[DFT (PBE)] Li5Zn in P-62m, No. 189 (remark: doubtful: the cell and its end members may not have kept one structure): ΔE_mix vs. P63/mmc Li and P63/mmc Zn = -69.80 meV/atom